Calculations on gaseous VHEt3⁺ (triplet, rearranged, cation of: triethylhydridovanadium) with ωB97X-D3(BJ) yield a distance between the closest pair of vanadium and carbon atoms of 2.014 Å.